Simulation summary

Calculations on layered hexagonal (held flat) AlN with Mg on 6.25% of the cation sites and W on 2.08% of the cation sites (stress-free, one quasi-random Al44Mg3WN48 cell) with r2SCAN+rVV10 yield an average volume per cation of 19.73 Å³ and a lattice parameter ratio c/a of 1.256.